First-principles data

The etch step (*Si)(*SiF)2SiF + F2(g) → (*SiF)2SiF2 + *SiF (F2 breaking the Si-Si back bond) on (110)-oriented silicon in which every top surface atom carries one F atom (1.25 nm² cell) was studied in r²SCAN+rVV10 (remark: not checked against measurements), where its reaction energy from separated reactants to product equals -7.43 eV.